DFT results

Calculations on Bi1 Sn2 Te2 (R3m) (compare: mixture) with DFT (PBE) yield a PBE band gap of 0.00 eV.